Simulation summary

| Compound | Space group | Case | Theory | Remark | Result |
|---|---|---|---|---|---|
| Si adatom on the Lu-terminated LuSi(010) surface (CrB structure) | - | ideal cut, lowest-energy termination | r2SCAN + transition-state theory with r2SCAN vibrations | this method missed its lab check on pure metals' adatoms; this ideal face wouldn't be stable in equilibrium | log10 D_defect (cm²/s) at 300 °C, ⊥ [001] -20.7 |
| Al adatom on Al-terminated D023 Al3Zr(112) | - | ideal cut, lowest-energy termination | RPBE + transition-state theory with r2SCAN vibrations | the same calculation in r2SCAN missed its lab check on pure metals' adatoms | log10 of the [-110]-direction defect diffusion coefficient in cm²/s at 300 °C -3.7; log10 of the mass-transfer surface diffusivity δs·Ds in cm^3/s along [-110] at 100 °C, stoichiometric composition -20.4; log10 of the mass-transfer surface diffusivity δs·Ds in cm^3/s along [-110] at 300 °C, stoichiometric composition -16.5; log10 of the mass-transfer surface diffusivity δs·Ds in cm^3/s along [-110] at 400 °C, stoichiometric composition -15.5 |
| surface V_Al on ScAl(100) (CsCl prototype, Al termination) | - | ideal cut, lowest-energy termination | r2SCAN + transition-state theory with r2SCAN vibrations | this method missed its lab check on pure metals' adatoms; uses lower magnetic states in which it wasn't relaxed | base-10 logarithm of the defect diffusion coefficient (cm²/s) at 300 °C -12.7; log₁₀ δD (surface mass transport, cm³/s, 100 °C, stoichiometric) -31.8; log₁₀ δD (surface mass transport, cm³/s, 300 °C, stoichiometric) -23.9; log₁₀ δD (surface mass transport, cm³/s, 400 °C, stoichiometric) -21.6 |
| palladium monosilicide (PdSi) | #62 | interstitial Pd (Pd_i) | RPBE + transition-state theory with r2SCAN vibrations | the same calculation in r2SCAN missed its lab check on diffusion in compounds | base-10 logarithm of the b-axis defect diffusivity in cm²/s at 300 °C -12.6 |
| Si vacancy on the Si-terminated C49-TiSi2(021) surface | - | ideal cut | r2SCAN + transition-state theory with r2SCAN vibrations | this method missed its lab check on pure metals' adatoms; another, rearranged cut of this plane is lower; this ideal face wouldn't be stable in equilibrium | log10 of the [100]-direction defect diffusion coefficient in cm²/s at 300 °C -11.8; log10 of the mass-transfer surface diffusivity δs·Ds in cm^3/s along [100] at 100 °C, stoichiometric composition -30.8; log10 of the mass-transfer surface diffusivity δs·Ds in cm^3/s along [100] at 300 °C, stoichiometric composition -23.4; log10 of the mass-transfer surface diffusivity δs·Ds in cm^3/s along [100] at 400 °C, stoichiometric composition -21.3 |
| Hf adatom on the Al-terminated (112) surface of tetragonal Al3Hf (Strukturbericht D0_22) | - | top atoms shifted to the lowest form found in the cut's own cell | r2SCAN + transition-state theory with r2SCAN vibrations | this method missed its lab check on pure metals' adatoms; its lowest form is Hf on Al's site plus Al adatom; a lower path may exist; no saddle was resolved above the path's highest minimum; the saddle point is unconfirmed; uses lower magnetic states in which it wasn't relaxed | log10 of the [11-1]-direction defect diffusion coefficient in cm²/s at 300 °C -17.7; log10 of the mass-transfer surface diffusivity δs·Ds in cm^3/s along [11-1] at 100 °C, stoichiometric composition -55.3; log10 of the mass-transfer surface diffusivity δs·Ds in cm^3/s along [11-1] at 300 °C, stoichiometric composition -39.2; log10 of the mass-transfer surface diffusivity δs·Ds in cm^3/s along [11-1] at 400 °C, stoichiometric composition -34.7 |
| ReAl6 | #63 | Al vacancy (V_Al) | RPBE + transition-state theory with r2SCAN vibrations | the same calculation in r2SCAN missed its lab check on diffusion in compounds | log10 of the defect diffusion coefficient along the a axis in cm²/s at 300 °C -8.7 |
| dizirconium silicide (Zr2Si) | #140 | zirconium-on-silicon-site plus silicon monovacancy pair | RPBE + transition-state theory with r2SCAN vibrations | the same calculation in r2SCAN missed its lab check on diffusion in compounds; a lower path may exist | log₁₀(Dd / cm² s⁻¹) of the defect itself at 300 °C, perpendicular to the c axis -43.0 |
| ZrSi2 | Cmcm | Zr-Si divacancy | r2SCAN + transition-state theory with r2SCAN vibrations | this method missed its lab check on diffusion in compounds; a lower path may exist | log10 of the defect diffusion coefficient along the a axis in cm²/s at 300 °C -21.8 |
| Ni adatom on Ni/Si-terminated fluorite NiSi2(110) | - | ideal cut | r2SCAN + transition-state theory with r2SCAN vibrations | this method missed its lab check on pure metals' adatoms; a lower path may exist; this ideal face wouldn't be stable in equilibrium | log10 D_defect (cm²/s) at 300 °C, ⊥ [-110] -15.1 |
| surface V_Ru on Ru2Al3(110) (Os2Al3 prototype, Al/Ru termination) | - | ideal cut | PBEsol + transition-state theory with r2SCAN vibrations | the same calculation in r2SCAN missed its lab check on pure metals' adatoms; this ideal face wouldn't be stable in equilibrium; uses lower magnetic states in which it wasn't relaxed | log10 of the [-110]-direction defect diffusion coefficient in cm²/s at 300 °C -17.9; log10 of the mass-transfer surface diffusivity δs·Ds in cm^3/s along [-110] at 100 °C, stoichiometric composition -40.6; log10 of the mass-transfer surface diffusivity δs·Ds in cm^3/s along [-110] at 300 °C, stoichiometric composition -30.0; log10 of the mass-transfer surface diffusivity δs·Ds in cm^3/s along [-110] at 400 °C, stoichiometric composition -27.1 |
| scandium monosilicide (ScSi) | #63 | scandium-on-silicon-site plus silicon monovacancy pair | r2SCAN + transition-state theory with r2SCAN vibrations | this method missed its lab check on diffusion in compounds; uses lower magnetic states in which it wasn't relaxed | log10 of the defect diffusion coefficient along the a axis in cm²/s at 300 °C -29.2 |
| vacancy on the Al sublattice at the Al-terminated (110) facet of D0_22-ordered Al3Nb | - | ideal cut, lowest-energy termination | RPBE + transition-state theory with r2SCAN vibrations | the same calculation in r2SCAN missed its lab check on pure metals' adatoms | log10 D_defect (cm²/s) at 300 °C, ⊥ [-110] -10.9; log₁₀ δD (surface mass transport, cm³/s, 100 °C, across [-110], stoichiometric) -40.0; log₁₀ δD (surface mass transport, cm³/s, 300 °C, across [-110], stoichiometric) -29.1; log₁₀ δD (surface mass transport, cm³/s, 400 °C, across [-110], stoichiometric) -26.1 |
| yttrium monosilicide (YSi) | #63 | yttrium-on-silicon-site plus silicon monovacancy pair | PBEsol + transition-state theory with r2SCAN vibrations | the same calculation in r2SCAN missed its lab check on diffusion in compounds; a lower path may exist | base-10 logarithm of the b-axis defect diffusivity in cm²/s at 300 °C -35.9 |
| the Si adatom on Si-terminated CsCl-type RuSi(210) | - | ideal cut, lowest-energy termination | RPBE + transition-state theory with r2SCAN vibrations | the same calculation in r2SCAN missed its lab check on pure metals' adatoms; this ideal face wouldn't be stable in equilibrium | log10 D_defect (cm²/s) at 300 °C, ⊥ [001] -10.6 |
| Ta adatom on the Si-terminated Ta2Si(211) surface (CuAl2 structure) | - | ideal cut | PBEsol + transition-state theory with r2SCAN vibrations | the same calculation in r2SCAN missed its lab check on pure metals' adatoms; its lowest form is Ta on Si's site plus Si adatom; another, rearranged cut of this plane is lower; this ideal face wouldn't be stable in equilibrium | log10 D_defect (cm²/s) at 300 °C, ⊥ [-111] -21.2; log₁₀ δD (surface mass transport, cm³/s, 100 °C, across [-111], stoichiometric) -55.1; log₁₀ δD (surface mass transport, cm³/s, 300 °C, across [-111], stoichiometric) -39.2; log₁₀ δD (surface mass transport, cm³/s, 400 °C, across [-111], stoichiometric) -34.8 |
| single hafnium atom adsorbed on the Si-terminated (021) facet of HfSi2 in the C49 structure | - | ideal cut | RPBE + transition-state theory with r2SCAN vibrations | the same calculation in r2SCAN missed its lab check on pure metals' adatoms; a lower path may exist; another, rearranged cut of this plane is lower; this ideal face wouldn't be stable in equilibrium | log10 of the [100]-direction defect diffusion coefficient in cm²/s at 300 °C -13.6; log10 of the mass-transfer surface diffusivity δs·Ds in cm^3/s along [100] at 100 °C, stoichiometric composition -52.5; log10 of the mass-transfer surface diffusivity δs·Ds in cm^3/s along [100] at 300 °C, stoichiometric composition -37.5; log10 of the mass-transfer surface diffusivity δs·Ds in cm^3/s along [100] at 400 °C, stoichiometric composition -33.4 |
| AlCu3 | #59 | Cu vacancy (V_Cu), with the a axis shorter than b | PBEsol + transition-state theory with r2SCAN vibrations | the same calculation in r2SCAN missed its lab check on diffusion in compounds | log10 Dd ∥ c (defect diffusivity in cm²/s, T = 300 °C) -9.9 |
| Al vacancy on Al/Au-terminated fluorite AuAl2(110) | - | ideal cut | RPBE + transition-state theory with r2SCAN vibrations | the same calculation in r2SCAN missed its lab check on pure metals' adatoms; this ideal face wouldn't be stable in equilibrium | log10 D_defect (cm²/s) at 300 °C, ⊥ [-110] -4.9; log₁₀ δD (surface mass transport, cm³/s, 100 °C, across [-110], stoichiometric) -20.3; log₁₀ δD (surface mass transport, cm³/s, 300 °C, across [-110], stoichiometric) -16.8; log₁₀ δD (surface mass transport, cm³/s, 400 °C, across [-110], stoichiometric) -15.9 |
| ScAl2 | #227 | V_AlV_Sc | r2SCAN + transition-state theory with r2SCAN vibrations | this method missed its lab check on diffusion in compounds | log10 Dd (Dd in cm²/s, diffusivity of the defect itself, T = 300 °C) -10.0 |
| Mo adatom on Al/Mo-terminated A15 Mo3Al(100) | - | ideal cut, lowest-energy termination | PBEsol + transition-state theory with r2SCAN vibrations | the same calculation in r2SCAN missed its lab check on pure metals' adatoms; a lower path may exist; this ideal face wouldn't be stable in equilibrium | log10 of the defect diffusion coefficient in cm²/s at 300 °C along the faster of two orthogonal surface directions -22.2; stoichiometric-crystal log₁₀ of the surface mass-transport coefficient δD in cm³/s at 100 °C, along the easier of two perpendicular surface diffusion directions -50.0; stoichiometric-crystal log₁₀ of the surface mass-transport coefficient δD in cm³/s at 300 °C, along the easier of two perpendicular surface diffusion directions -36.2; stoichiometric-crystal log₁₀ of the surface mass-transport coefficient δD in cm³/s at 400 °C, along the easier of two perpendicular surface diffusion directions -32.4 |
| surface V_Si on NiSi(101) (MnP prototype, Si termination) | - | top atoms shifted to the lowest form found in the cut's own cell | RPBE + transition-state theory with r2SCAN vibrations | the same calculation in r2SCAN missed its lab check on pure metals' adatoms; this form of the face wouldn't be stable in equilibrium | log10 of the [010]-direction defect diffusion coefficient in cm²/s at 300 °C -5.6; log10 of the mass-transfer surface diffusivity δs·Ds in cm^3/s along [010] at 100 °C, stoichiometric composition -22.7; log10 of the mass-transfer surface diffusivity δs·Ds in cm^3/s along [010] at 300 °C, stoichiometric composition -19.1; log10 of the mass-transfer surface diffusivity δs·Ds in cm^3/s along [010] at 400 °C, stoichiometric composition -18.1 |
| ZrSi | Cmcm | Si vacancy | RPBE + transition-state theory with r2SCAN vibrations | the same calculation in r2SCAN missed its lab check on diffusion in compounds; a lower path may exist | base-10 logarithm of the b-axis defect diffusivity in cm²/s at 300 °C -41.1 |
| AlZr | #63 | interstitial Al (Al_i) | RPBE + transition-state theory with r2SCAN vibrations | the same calculation in r2SCAN missed its lab check on diffusion in compounds | log10 of the defect diffusion coefficient along the a axis in cm²/s at 300 °C -5.5 |